glassy HZO (Hf:Zr = 89:11) by r²SCAN+rVV10 (remark: a learned potential made the glass) → κ_min (Cahill-Pohl, 300 K) 0.92 W/(m K), κ_min (Cahill-Pohl, high-T limit) 1.0 W/(m K), longitudinal elastic wave speed 4.87 km/s, transverse elastic wave velocity 2.50 km/s
glassy Sn₁₅.₁Zn₁₄.₃Ga₁₀.₄O₆₀.₂ by r²SCAN+rVV10 (remark: a learned potential made the glass) → κ_min (Cahill-Pohl, 300 K) 0.99 W/(m K), κ_min (Cahill-Pohl, high-T limit) 1.1 W/(m K), longitudinal elastic wave speed 5.29 km/s, transverse elastic wave velocity 2.68 km/s
glassy Hf₁₆.₅Al₉.₃La₅.₄Zr₄.₇O₆₄.₂ by r²SCAN+rVV10 (remark: a learned potential made the glass) → κ_min (Cahill-Pohl, 300 K) 0.98 W/(m K), κ_min (Cahill-Pohl, high-T limit) 1.1 W/(m K), longitudinal elastic wave speed 5.23 km/s, transverse elastic wave velocity 2.76 km/s
amorphous Al63P30Si7 oxide by r²SCAN+rVV10 (remark: a learned potential made the glass) → κ_min (Cahill-Pohl, 300 K) 1.3 W/(m K), κ_min (Cahill-Pohl, high-T limit) 1.6 W/(m K), longitudinal elastic wave speed 6.96 km/s, transverse elastic wave velocity 3.95 km/s
glassy silver-selenium (19 at.% Ag and 81 at.% Se) by r²SCAN+rVV10 (remark: a learned potential made the glass; its conductivities tend to be high) → κ_min (Cahill-Pohl, 300 K) 0.31 W/(m K), κ_min (Cahill-Pohl, high-T limit) 0.31 W/(m K), longitudinal elastic wave speed 2.48 km/s, transverse elastic wave velocity 1.25 km/s
glassy germanium-selenium (36 at.% Ge and 64 at.% Se) by r²SCAN+rVV10 (remark: a learned potential made the glass; its conductivities tend to be high) → κ_min (Cahill-Pohl, 300 K) 0.27 W/(m K), κ_min (Cahill-Pohl, high-T limit) 0.28 W/(m K), longitudinal elastic wave speed 2.32 km/s, transverse elastic wave velocity 1.27 km/s
amorphous C64B18Si18 at 2.051 g/cm³ by r²SCAN+rVV10 (remark: a learned potential made the glass) → κ_min (Cahill-Pohl, 300 K) 1.5 W/(m K), κ_min (Cahill-Pohl, high-T limit) 2.3 W/(m K), longitudinal elastic wave speed 9.75 km/s, transverse elastic wave velocity 5.79 km/s
glassy Ta₂₀.₆Ga₁₁.₁O₆₈.₃ by r²SCAN+rVV10 (remark: a learned potential made the glass) → κ_min (Cahill-Pohl, 300 K) 0.74 W/(m K), κ_min (Cahill-Pohl, high-T limit) 0.80 W/(m K), longitudinal elastic wave speed 4.00 km/s, transverse elastic wave velocity 2.20 km/s
glassy germanium-tellurium-sulfur (10 at.% Ge, 83 at.% Te and 7 at.% S) by r²SCAN+rVV10 (remark: a learned potential made the glass; its conductivities tend to be high) → κ_min (Cahill-Pohl, 300 K) 0.23 W/(m K), κ_min (Cahill-Pohl, high-T limit) 0.23 W/(m K), longitudinal elastic wave speed 2.19 km/s, transverse elastic wave velocity 1.16 km/s
glassy Ge₃Te₄Se₃ by r²SCAN+rVV10 (remark: a learned potential made the glass; its conductivities tend to be high) → κ_min (Cahill-Pohl, 300 K) 0.24 W/(m K), κ_min (Cahill-Pohl, high-T limit) 0.25 W/(m K), longitudinal elastic wave speed 2.19 km/s, transverse elastic wave velocity 1.17 km/s
glassy SiB₁.₆₆₇C₂.₀₉₅ (density 2.629 g/cm³) by r²SCAN+rVV10 (remark: a learned potential made the glass) → κ_min (Cahill-Pohl, 300 K) 1.7 W/(m K), κ_min (Cahill-Pohl, high-T limit) 3.1 W/(m K), longitudinal elastic wave speed 11.4 km/s, transverse elastic wave velocity 6.75 km/s
glassy Si₂₄.₈Ba₆.₆P₃.₅O₆₅ by r²SCAN+rVV10 (remark: a learned potential made the glass) → κ_min (Cahill-Pohl, 300 K) 0.86 W/(m K), κ_min (Cahill-Pohl, high-T limit) 0.95 W/(m K), longitudinal elastic wave speed 4.71 km/s, transverse elastic wave velocity 2.75 km/s
glassy Si₂₇.₅Mg₈.₇O₆₃.₈ by r²SCAN+rVV10 (remark: a learned potential made the glass) → κ_min (Cahill-Pohl, 300 K) 1.1 W/(m K), κ_min (Cahill-Pohl, high-T limit) 1.3 W/(m K), longitudinal elastic wave speed 6.12 km/s, transverse elastic wave velocity 3.53 km/s
glassy Hf₂₄.₂Al₇.₃Ti₃.₁O₆₅.₅ by r²SCAN+rVV10 (remark: a learned potential made the glass) → κ_min (Cahill-Pohl, 300 K) 0.98 W/(m K), κ_min (Cahill-Pohl, high-T limit) 1.1 W/(m K), longitudinal elastic wave speed 5.10 km/s, transverse elastic wave velocity 2.66 km/s
glassy Hf₁₉.₄Ti₈.₁Al₃.₇Si₂.₇O₆₆ by r²SCAN+rVV10 (remark: a learned potential made the glass) → κ_min (Cahill-Pohl, 300 K) 0.98 W/(m K), κ_min (Cahill-Pohl, high-T limit) 1.1 W/(m K), longitudinal elastic wave speed 5.11 km/s, transverse elastic wave velocity 2.65 km/s
glassy Nb₁₃La₁₂.₃Ti₈O₆₆.₈ by r²SCAN+rVV10 (remark: a learned potential made the glass) → κ_min (Cahill-Pohl, 300 K) 0.86 W/(m K), κ_min (Cahill-Pohl, high-T limit) 0.95 W/(m K), longitudinal elastic wave speed 4.95 km/s, transverse elastic wave velocity 2.48 km/s
glassy Hf₂₈.₉Al₅.₉O₆₁.₉N₃.₃ by r²SCAN+rVV10 (remark: a learned potential made the glass) → κ_min (Cahill-Pohl, 300 K) 0.98 W/(m K), κ_min (Cahill-Pohl, high-T limit) 1.1 W/(m K), longitudinal elastic wave speed 5.11 km/s, transverse elastic wave velocity 2.66 km/s
glassy Hf₁₇.₄Nb₁₃.₇O₆₈.₉ by r²SCAN+rVV10 (remark: a learned potential made the glass) → κ_min (Cahill-Pohl, 300 K) 0.84 W/(m K), κ_min (Cahill-Pohl, high-T limit) 0.92 W/(m K), longitudinal elastic wave speed 4.59 km/s, transverse elastic wave velocity 2.37 km/s
glassy Al₃₀.₅Si₆.₆Sr₂O₆₀.₉ by r²SCAN+rVV10 (remark: a learned potential made the glass) → κ_min (Cahill-Pohl, 300 K) 1.3 W/(m K), κ_min (Cahill-Pohl, high-T limit) 1.7 W/(m K), longitudinal elastic wave speed 7.35 km/s, transverse elastic wave velocity 4.07 km/s
amorphous In72Sn28 oxide by r²SCAN+rVV10 (remark: a learned potential made the glass) → κ_min (Cahill-Pohl, 300 K) 0.92 W/(m K), κ_min (Cahill-Pohl, high-T limit) 1.0 W/(m K), longitudinal elastic wave speed 5.16 km/s, transverse elastic wave velocity 2.58 km/s
amorphous Zr90Ge5Te5 oxide by r²SCAN+rVV10 (remark: a learned potential made the glass) → κ_min (Cahill-Pohl, 300 K) 1.1 W/(m K), κ_min (Cahill-Pohl, high-T limit) 1.2 W/(m K), longitudinal elastic wave speed 5.89 km/s, transverse elastic wave velocity 3.05 km/s
glassy Si₁₉.₇La₉.₅Mg₈.₇O₆₂.₂ by r²SCAN+rVV10 (remark: a learned potential made the glass) → κ_min (Cahill-Pohl, 300 K) 0.98 W/(m K), κ_min (Cahill-Pohl, high-T limit) 1.1 W/(m K), longitudinal elastic wave speed 5.43 km/s, transverse elastic wave velocity 2.95 km/s
glassy arsenic-antimony-selenium (15 at.% As, 19 at.% Sb and 66 at.% Se) by r²SCAN+rVV10 (remark: a learned potential made the glass; its conductivities tend to be high) → κ_min (Cahill-Pohl, 300 K) 0.27 W/(m K), κ_min (Cahill-Pohl, high-T limit) 0.27 W/(m K), longitudinal elastic wave speed 2.27 km/s, transverse elastic wave velocity 1.20 km/s
glassy SiN₀.₇₅₄ (density 2.510 g/cm³) by r²SCAN+rVV10 (remark: a learned potential made the glass) → κ_min (Cahill-Pohl, 300 K) 1.3 W/(m K), κ_min (Cahill-Pohl, high-T limit) 1.8 W/(m K), longitudinal elastic wave speed 8.67 km/s, transverse elastic wave velocity 5.22 km/s
glassy SiC₉ (density 3.299 g/cm³) by r²SCAN+rVV10 (remark: a learned potential made the glass; the glass is under strong stress) → κ_min (Cahill-Pohl, 300 K) 1.9 W/(m K), κ_min (Cahill-Pohl, high-T limit) 5.1 W/(m K), longitudinal elastic wave speed 14.6 km/s, transverse elastic wave velocity 9.06 km/s
glassy B₀.₀₈₆C₀.₉₁₄:H (19 at.% H, density 2.886 g/cm³) by r²SCAN+rVV10 (remark: a learned potential made the glass; the glass is under strong stress) → κ_min (Cahill-Pohl, 300 K) 1.9 W/(m K), κ_min (Cahill-Pohl, high-T limit) 5.9 W/(m K), longitudinal elastic wave speed 15.2 km/s, transverse elastic wave velocity 9.18 km/s
amorphous Ge5S81Te14 by r²SCAN+rVV10 (remark: a learned potential made the glass; its conductivities tend to be high) → κ_min (Cahill-Pohl, 300 K) 0.28 W/(m K), κ_min (Cahill-Pohl, high-T limit) 0.29 W/(m K), longitudinal elastic wave speed 2.35 km/s, transverse elastic wave velocity 1.20 km/s
amorphous Hf88La12 oxide by r²SCAN+rVV10 (remark: a learned potential made the glass) → κ_min (Cahill-Pohl, 300 K) 0.88 W/(m K), κ_min (Cahill-Pohl, high-T limit) 0.97 W/(m K), longitudinal elastic wave speed 4.70 km/s, transverse elastic wave velocity 2.41 km/s
glassy germanium-tellurium-sulfur (8 at.% Ge, 60 at.% Te and 32 at.% S) by r²SCAN+rVV10 (remark: a learned potential made the glass; its conductivities tend to be high) → κ_min (Cahill-Pohl, 300 K) 0.25 W/(m K), κ_min (Cahill-Pohl, high-T limit) 0.25 W/(m K), longitudinal elastic wave speed 2.24 km/s, transverse elastic wave velocity 1.20 km/s
glassy germanium-selenium (19 at.% Ge and 81 at.% Se) by r²SCAN+rVV10 (remark: a learned potential made the glass; its conductivities tend to be high) → κ_min (Cahill-Pohl, 300 K) 0.23 W/(m K), κ_min (Cahill-Pohl, high-T limit) 0.23 W/(m K), longitudinal elastic wave speed 2.01 km/s, transverse elastic wave velocity 1.06 km/s
glassy arsenic-tellurium-selenium (30 at.% As, 25 at.% Te and 45 at.% Se) by r²SCAN+rVV10 (remark: a learned potential made the glass; its conductivities tend to be high) → κ_min (Cahill-Pohl, 300 K) 0.24 W/(m K), κ_min (Cahill-Pohl, high-T limit) 0.25 W/(m K), longitudinal elastic wave speed 2.14 km/s, transverse elastic wave velocity 1.13 km/s
glassy Si₂₈Ti₅.₃O₆₆.₇ by r²SCAN+rVV10 (remark: a learned potential made the glass) → κ_min (Cahill-Pohl, 300 K) 0.98 W/(m K), κ_min (Cahill-Pohl, high-T limit) 1.1 W/(m K), longitudinal elastic wave speed 5.50 km/s, transverse elastic wave velocity 3.25 km/s